Simulation summary

[r2SCAN+D3(BJ)] PtW3S5Se3 (P3m1): density = 8.287 g/cm3, average nearest-neighbour interatomic distance = 2.442 Å, lattice parameter a = 3.243 Å, c lattice constant = 25.16 Å, avg. NN distance at the Pt site (6 neighbors) = 2.486 Å
[DFT (PBE)] BiTlOSe (P4/mmm): density = 8.711 g/cm3, average nearest-neighbour interatomic distance = 2.746 Å, lattice parameter a = 4.200 Å, c lattice constant = 5.492 Å, avg. NN distance at the O site (6 neighbors) = 2.895 Å
[DFT (PBE)] Al2PBi (R3m): density = 4.609 g/cm3, average nearest-neighbour interatomic distance = 2.492 Å, lattice parameter a = 4.201 Å, c lattice constant = 20.79 Å, avg. NN distance at the Bi site (4 neighbors) = 2.692 Å
[DFT (PBEsol)] InZnGaO4 (R3m): density = 6.381 g/cm3, average nearest-neighbour interatomic distance = 1.983 Å, lattice parameter a = 3.315 Å, c lattice constant = 25.75 Å, avg. NN distance at the Zn site (4 neighbors) = 1.987 Å [measured: InZnGaO4 (amorphous): density = 5.9 g/cm³ (film, X-ray reflectivity)]